Computed values

Within r2SCAN+D3(BJ), a neutral Bi vacancy defect in rhombohedral BiInRbH (space group R3m, #160) (supercell size: 32 atoms) (remark: doubtful: the moment doesn't fit the electron count, so bands are partly filled on this k-mesh) is found to have a net spin magnetization integrated over the cell of 0.555 Bohr magnetons and a largest single-site spin moment (m_max) of 0.019 Bohr magnetons.

Zn on the Mg site (site 1 of 3) in monoclinic Cd3Mg3S4Te2 (space group Cm, #8) (on 1 of 9 sublattice sites) was studied in HISS+SOC, where its calculated maximum bandgap in the neighbourhood of the Fermi energy equals 1.825 eV and its calculated gap between the highest occupied and lowest unoccupied levels equals 1.825 eV.

Within HSE06, La substituting for Ba (14-fold site) in Ba5P4 (space group Cmce) (1 in 20) is found to have a substitution energy E_sub of 0.2 eV.

Within HSEsol, the (110) surface of CaYPt2 (space group Fm-3m) (12.1 Å film) (remark: doubtful) is found to have a D(E) averaged from about 0.2 eV below to about 0.2 eV above EF of 0.506 states/eV per atom.

the monoclinic TiHf2C2 (001) surface (space group C2/m, #12) (thickness t = 5.9 Å) was studied in PBEsol, where its surface formation energy equals 2.2 J/m2.

Within HISS, Fe substituting for Mn in Y2MnSe4 (space group I41/amd) (1 in 4) is found to have a net spin magnetization integrated over the cell of 19 Bohr magnetons and a largest single-site spin moment (m_max) of 4.624 Bohr magnetons.

Within HSE06, the monoclinic ordered Mg0.4Cd0.4Zn0.2S (010) surface (space group Cm, #8) (thickness t = 8.0 Å) is found to have a calculated minimum vertical band gap of 3.477 eV.

monoclinic ordered Hg0.4Zn0.3Cd0.3S0.6Te0.4 (space group Cm, #8) was studied in HSE06, where its calculated band gap equals 0.0 eV.

Within HSE06, Ca on the Eu site in tetragonal Bi2EuO4Br (space group P4/mmm, #123) (on 1 of 4 sublattice sites) (remark: doubtful: the run may have ended in a false, metastable or unconverged electronic or spin state) is found to have a D(E) averaged from about 0.4 eV below to about 0.4 eV above EF of 0.180 states/eV per atom, a spin polarization P close to the Fermi level of 32.25 %, a net spin magnetization integrated over the cell of 17.17 Bohr magnetons and a largest single-site spin moment (m_max) of 5.981 Bohr magnetons.

Bi on the Sb site in hexagonal Sc2SbSe (space group P-6m2, #187) (on 1 of 12 sublattice sites) was studied in LDA (remark: doubtful: it includes the strain energy of another functional's geometry), where its substitution energy E_sub equals 0.6 eV.

A neutral O vacancy (next to 1 Ca, 1 Mn and 1 W) in Ca2MnWO6 (space group P21/c) (40-atom cell) was studied in HSE06 (remark: not the ground state), where its calculated maximum bandgap in the neighbourhood of the Fermi energy equals 1.321 eV, its calculated gap between the highest occupied and lowest unoccupied levels equals 1.321 eV, its net spin magnetization integrated over the cell equals 18 Bohr magnetons and its largest single-site spin moment (m_max) equals 4.364 Bohr magnetons.

Within PBEsol+D3, a sheet of γ-InSe (space group R3m, #160) (1L) is found to have a formation energy of -0.4 eV atom⁻¹.

Within HSE06, the monoclinic ScYLa2O6 (010) surface (space group P21/c, #14) (thickness t = 11.8 Å) is found to have an electron affinity χ of 1.7 eV.

Within PBEsol, the orthorhombic PdTiSi (010) surface (space group Pnma, #62) (thickness t = 7.5 Å) is found to have an electron work function of 4.5 eV.

Within vdW-DF-C09, the neutral Sc self-interstitial in hexagonal ZrSc2S3 (space group P63/mmc, #194) (supercell size: 36 atoms) is found to have a D(E) averaged from about 0.4 eV below to about 0.4 eV above EF of 0.513 states/eV per atom.

the tetragonal Ni3Co2 (110) surface (space group I4/mmm, #139) (thickness t = 3.4 Å) was studied in WC, where its D(E) averaged from about 0.2 eV below to about 0.2 eV above EF equals 1.446 states/eV per atom, its spin polarization P close to the Fermi level equals -76.92 % and its largest single-site spin moment (m_max) equals 1.851 Bohr magnetons.

Within MS1, triclinic ordered LaSe0.75S1.25 (space group P1, #1) (remark: doubtful: it includes the strain energy of another functional's geometry) is found to have an enthalpy of mixing ΔH_mix from the P21/c end members LaSe2 and LaS2 of 7.470 meV per atom.

BaMnRhAsP (space group C2221) was studied in PBEsol, where its formation energy equals -0.8 eV atom⁻¹.

Within HSE06, the cubic GdP (001) surface (space group Fm-3m, #225) (thickness t = 11.3 Å) is found to have a magnetic moment of 3.5 Bohr magnetons per atom.

The (001) surface of HfZr5In6 (space group Immm) (6.6 Å film) was studied in r2SCAN, where its surface formation energy equals 1.4 J/m2.

Within r2SCAN+D3(BJ), a neutral Se vacancy (site 2 of 5) in CdZn5SSe5 (space group P3m1) (36-atom cell, from the pure elements) is found to have an E_f of 4.0 eV.

Within HSE06+D3(BJ), a sheet of rhombohedral HfTeHI (space group R3m, #160) (1L) is found to have an average electron effective mass of 1.00 m_0.

Sn on the Mg site in monoclinic YLa2Mg (space group C2/m, #12) (on 1 of 8 sublattice sites) was studied in PBEsol, where its D(E) averaged from about 0.4 eV below to about 0.4 eV above EF equals 1.171 states/eV per atom.

Within HSE06, Hf on the Sc site (site 2 of 3) in tetragonal Sc5YN6 (space group P4/mmm, #123) (on 1 of 20 sublattice sites) (remark: doubtful: it includes the strain energy of another functional's geometry) is found to have a substitution energy E_sub of -0.3 eV.